According to r²SCAN (VASP, unrelaxed), B for Si in plane 2 (site 1, with 4 Si as neighbours) at a contact of amorphous Ti0.50Si0.50 on Si, sample 14 has a dopant segregation energy referenced to the bulk of -0.74 eV and a change in electron Schottky barrier height of 0.174 eV.
According to LDA (CP2K, on a learned potential's structure, transmission mesh ang: 130), a Σ27(115) grain boundary in Cu with S in hole 1 has a specific resistance of 0.6078 fΩ m².
According to PET-MAD (a learned potential), a (11-23) ruthenium grain boundary (form 2) with both the spacious and the compressed lattice site vacant has a segregation energy per point defect of -1.09 eV, a grain boundary energy (GBE) of 3.16 J m-2 and an excess volume of 0.640 Å.
At the HSE06 with spin–orbit coupling level, interstitial Sb in the amorphous film of an a-Ti0.50(Si,Ge)0.50/Si0.5Ge0.5 contact (site 3, 4 Ti, 3 Ge and 3 Si neighbors, sample 17) shows a dopant segregation energy referenced to the bulk of -1.88 eV and a change in electron Schottky barrier height of -0.0137 eV.